Crystal, Space group, System, Method, Result
K2NiF4-type Ca₂GeO₄, -, (100) in-plane biaxial strain of -0.75%, rigid-ion Morse (force field), "E_strain 1.239 meV/atom; average in-plane normal stress (+ tensile, − compressive) -2.285 GPa"
B5 Ga3 N6 Sb2, "Pm, monoclinic", external pressure of 7.5 GPa, PBEsol, volume 11 Å³ per atom
Al5 Nb1 Ti6, "P2/m, monoclinic", -, r2SCAN, minimum first-shell coordination distance d_min of Nb 2.790 angstrom; distance from Nb to its farthest first-shell neighbor 2.969 angstrom
Fe2 Ni3 Pd3, "Pm, monoclinic", (001) in-plane biaxial strain of +1.5%, LAK, density of states N(E) averaged over approximately E_F ± 0.2 eV 0.674 states/eV per atom; electron spin polarization in an energy window around E_F -62.54 %; largest atomic spin magnetic moment 3.117 μB
Hf1 Te4 Ti1, "P2/m, monoclinic", -, rev-vdW-DF2, density of states N(E) averaged over approximately E_F ± 0.2 eV 0.395 states/eV per atom
Al1 As6 B1 Ga4, "P3m1, trigonal", -, PET-OMat-S (machine-learned potential), formation enthalpy -0.2 eV atom⁻¹
Li4FeN2, Immm, -, PBEsol+SOC, density of states N(E) averaged over approximately E_F ± 0.2 eV 0.557 states/eV per atom; largest atomic spin magnetic moment 2.246 μB; maximum absolute m_orb over all atomic sites 0.263 μB
Ta5AgIn4, P4/mmm, at 8 GPa, PBEsol, volume 18 Å³ per atom